Simulation summary

According to PBEsol, a (100) film of K2CaBr4 (about 12 Å thick (on the ordered crystal's own axes)) has a CBM depth below vacuum of 1.82 eV. According to TASK, the (001) surface of Ba2SeTe (space group Pmmn) (9.6 Å film) has a CBM depth below vacuum of 1.31 eV. At the TASK level, the (001) surface of BaCrO4 (space group Cmcm) (4.0 Å film) shows a CBM depth below vacuum of 3.36 eV. At the PBEsol level, a (001)-oriented monoclinic In₂HfCl₂Br₄ surface (space group C2/m, No. 12) (slab thickness = 17.9 Å) shows a CBM depth below vacuum of 3.74 eV. At the PBEsol+D3(BJ) level, a 2D sheet of monoclinic In₂Ga₂Se₃Te (space group Pm, No. 6) (thickness 1 layer) (remark: doubtful) shows a CBM depth below vacuum of 4.51 eV. At the r2SCAN level, a (110)-oriented tetragonal Ga₂SiSe surface (space group I4̄2d, No. 122) (slab thickness = 8.0 Å) shows a CBM depth below vacuum of 4.07 eV. At the PBEsol level, the (100) surface of BaSr2O3 (space group Immm) (3.7 Å film) shows a CBM depth below vacuum of 1.20 eV. At the r²SCAN+D3(BJ) level, a (110)-oriented monoclinic TiGeO₄ surface (space group C2/m, No. 12) (slab thickness = 7.0 Å) shows a CBM depth below vacuum of 4.70 eV.